Simulation summary

ordered Cd0.75Zn0.25S [R3m], Li on the Zn site (LiZn), 1 in every 4 substituted
functional: GGA-PBEsol
substitution energy: 0.3 eV

SrMg2AuGa [I4mm], Zn substituting for Mg, 1 in 10
functional: GGA-PBEsol
density of states within about 0.4 eV of the Fermi level: 0.560 states/eV per atom

GePdTi [P-62m]
functional: r²SCAN
density of states within about 0.4 eV of the Fermi level: 0.580 states/eV per atom

LaZn3Al [I4mm], (100) surface, 6.5 Å film
functional: SevenNet-l3i5 (machine-learned potential)
surface energy: 0.9 J/m2